Calculated properties

Ti3WGe4Sb4 [P4/nmm] / DFT (r2SCAN) / mass density: 8.22 g/cc / E_coh per atom: 4.25 eV atom⁻¹ / electronic DOS g(EF): 0.27 per eV per atom
Co2TiSi4O12 [P-1] / r2SCAN+U+rVV10 / mass density: 3.47 g/cc / energy above the convex hull of competing phases: 50 meV atom⁻¹
Rb3Hf2I7 [C2/c] / r2SCAN+rVV10 / mass density: 5.28 g/cc / energy above the convex hull of competing phases: 85 meV atom⁻¹ / E_coh per atom: 3.41 eV atom⁻¹
NaRuO3 [R-3] / DFT (r2SCAN) / mass density: 4.66 g/cc / energy above the convex hull of competing phases: -23 meV atom⁻¹ / E_coh per atom: 4.59 eV atom⁻¹
LuSbSe3 [C2/c] / r2SCAN+rVV10 / mass density: 6.10 g/cc / energy above the convex hull of competing phases: 20 meV atom⁻¹ / E_coh per atom: 4.27 eV atom⁻¹
ordered Sr1.5Ca1.5Pb4S7 [Pm] / r2SCAN+rVV10 / mass density: 5.70 g/cc / energy above the convex hull of competing phases: 21 meV atom⁻¹ / E_coh per atom: 4.29 eV atom⁻¹
Tl4Hf3O12 [P-1] / DFT (r2SCAN) / mass density: 10.22 g/cc / energy above the convex hull of competing phases: 63 meV atom⁻¹ / E_coh per atom: 5.39 eV atom⁻¹
BiAsO3 [Pna2_1] / DFT (r2SCAN) / mass density: 6.44 g/cc / E_coh per atom: 4.04 eV atom⁻¹
VAsO4 [P21/m] / DFT (r2SCAN) / mass density: 3.34 g/cc / energy above the convex hull of competing phases: 44 meV atom⁻¹ / E_coh per atom: 5.08 eV atom⁻¹
LiCuO2 [C2/m] / DFT (r2SCAN) / mass density: 4.58 g/cc / energy above the convex hull of competing phases: 26 meV atom⁻¹ / E_coh per atom: 4.04 eV atom⁻¹
V3Te2 [I4/mmm] / r2SCAN+rVV10 / mass density: 6.83 g/cc / energy above the convex hull of competing phases: 247 meV atom⁻¹ / E_coh per atom: 4.22 eV atom⁻¹ / electronic DOS g(EF): 0.42 per eV per atom
BaAu2O2 [I4_1/amd] / DFT (r2SCAN) / mass density: 9.77 g/cc / energy above the convex hull of competing phases: 77 meV atom⁻¹ / E_coh per atom: 4.18 eV atom⁻¹
CsNi2Ge2 [I4/mmm] / DFT (r2SCAN) / mass density: 5.72 g/cc / E_coh per atom: 3.71 eV atom⁻¹ / electronic DOS g(EF): 0.53 per eV per atom
TaNi5PoSe [Cmcm] / r2SCAN+rVV10 / mass density: 9.83 g/cc / E_coh per atom: 5.01 eV atom⁻¹ / electronic DOS g(EF): 0.453 per eV per atom
Mg2Sc2Te5 [P6_3/mmc] / r2SCAN+rVV10 / mass density: 5.07 g/cc / E_coh per atom: 3.95 eV atom⁻¹
GdCuHg2Cd12S16 [I-42m] / r2SCAN+rVV10 / mass density: 5.19 g/cc / energy above the convex hull of competing phases: 56 meV atom⁻¹ / E_coh per atom: 3.10 eV atom⁻¹
LaSiBO5 [P31] / DFT (r2SCAN) / mass density: 4.64 g/cc / energy above the convex hull of competing phases: -26 meV atom⁻¹ / E_coh per atom: 6.87 eV atom⁻¹
Sr3Y2Mo3O6N6 [I4_132], nonmagnetic calculation / DFT (r2SCAN) / mass density: 4.93 g/cc / E_coh per atom: 5.86 eV atom⁻¹
GeSeS [P2_1/c] / r2SCAN+D4 / mass density: 3.83 g/cc; vs experimental value: GeSeS (β): density = 3.6 g/cm³ (after shock compression)
Rb2LiCuSeS [Pmm2] / rev-vdW-DF2 / mass density: 4.12 g/cc / energy above the convex hull of competing phases: 69 meV atom⁻¹
WP4O12 [I-4] / DFT (r2SCAN) / mass density: 4.20 g/cc / energy above the convex hull of competing phases: 86 meV atom⁻¹ / E_coh per atom: 5.36 eV atom⁻¹
Sc4Si3 [I-43d] / r2SCAN+rVV10 / mass density: 3.22 g/cc / E_coh per atom: 5.26 eV atom⁻¹ / electronic DOS g(EF): 0.132 per eV per atom
TiSi2O6 [C2/c] / DFT (r2SCAN) / mass density: 3.17 g/cc / energy above the convex hull of competing phases: 24 meV atom⁻¹ / E_coh per atom: 6.55 eV atom⁻¹
Er2O2(CN2) [P-3m1] / DFT (r2SCAN) / mass density: 7.20 g/cc / energy above the convex hull of competing phases: -68 meV atom⁻¹